First-principles data

Ni2SbBr (P-6m2) by GGA-PBEsol -> calculated band gap 0.00 eV